{"compound": "Ti3Ag2In3", "space_group": "Immm", "method": "r2SCAN meta-GGA", "11 component of the elastic stiffness tensor in Voigt notation [GPa]": 151, "12 component of the elastic stiffness tensor in Voigt notation [GPa]": 62.3, "13 component of the elastic stiffness tensor in Voigt notation [GPa]": 93.0, "22 component of the elastic stiffness tensor in Voigt notation [GPa]": 137, "23 component of the elastic stiffness tensor in Voigt notation [GPa]": 84.4, "33 component of the elastic stiffness tensor in Voigt notation [GPa]": 131}
{"compound": "Y2ZnSi3", "space_group": "Imm2", "method": "r2SCAN meta-GGA", "11 component of the elastic stiffness tensor in Voigt notation [GPa]": 130, "12 component of the elastic stiffness tensor in Voigt notation [GPa]": 50.5, "13 component of the elastic stiffness tensor in Voigt notation [GPa]": 68.3, "22 component of the elastic stiffness tensor in Voigt notation [GPa]": 176, "23 component of the elastic stiffness tensor in Voigt notation [GPa]": 54.5, "33 component of the elastic stiffness tensor in Voigt notation [GPa]": 228}